formula; case; method; remark; result
otherwise H-covered Si(001) with a (2×1) reconstruction; reaction SnH4(g) → SnH3* + H* (dissociative adsorption) at the two atoms of one dimer (bare Si and bare Si), 2.36 nm² cell; HSE06-D3(BJ)//r2SCAN+rVV10; not checked against measurements; "adsorption energy before reaction (negative if bound) -0.68 eV; reaction energy relative to the separated reactants -2.82 eV"
α-cristobalite SiO2(101) with 4.9 single silanols per nm²; etch step (*O)3SiF + FNO(g) → (*O)2SiF2 + *ONO (FNO breaking the Si-O back bond), 1.63 nm² cell; ωB97M-V//r2SCAN+rVV10 with a CCSD(T) cluster correction; not checked against measurements; "adsorption energy before reaction (negative if bound) -0.49 eV; reaction energy from the separated reactants to the product 0.21 eV"